We ran PBEsol on NaHgSbS4 in I-4 and found that its direction-averaged hole mass mh (harmonic mean) is 1.687 m_e, its Hill shear modulus is 3.64 GPa, its Young's modulus (Voigt–Reuss–Hill average) is 10.15 GPa, its C11 is 22.11 GPa and its C12 is 12.30 GPa.
We ran TASK on AgCuZnSiTe4 in I-4 and found that its direction-averaged hole mass mh (harmonic mean) is 0.455 m_e.
When LiZnPSe4 in I-4 is calculated with EV93, the direction-averaged hole mass mh (harmonic mean) is 0.870 m_e.
We ran r2SCAN+D4 on KRbAsOF5 in Imm2 (remark: doubtful) and found that its direction-averaged hole mass mh (harmonic mean) is 3.444 m_e.